Simulation summary

r2SCAN meta-GGA run on PdSi2Y3Zn3 (P-62m) finished: lattice constant a = 6.864 Å, lattice constant c = 4.229 Å, density = 6.019 g/cm³, mean distance to the nearest neighbour = 2.727 Å, shortest distance between two atoms = 2.663 Å
r2SCAN meta-GGA run on CoAu2Ga2 (P3m1) finished: lattice constant a = 4.359 Å, lattice constant c = 5.142 Å, density = 11.62 g/cm³, mean distance to the nearest neighbour = 2.508 Å, mean distance from Co to its 8 nearest neighbours = 2.596 Å
r2SCAN meta-GGA run on O5Ti4 (I4/m), Cd substitutional on Ti (CdTi), 6.25% Cd substitution finished: lattice constant a = 6.690 Å, lattice constant c = 4.133 Å, mean distance from the doped site to its 6 nearest neighbours = 2.213 Å, change in volume per atom = 2.586 %
r2SCAN meta-GGA run on Al3AsP2 (P2_1), Sn substitutional on P (SnP) (site 2 of 2), substitution level 1/16 finished: lattice constant a = 3.939 Å, lattice constant b = 6.488 Å, lattice constant c = 10.37 Å, mean distance from the doped site to its 4 nearest neighbours = 2.611 Å, change in volume per atom = 1.565 %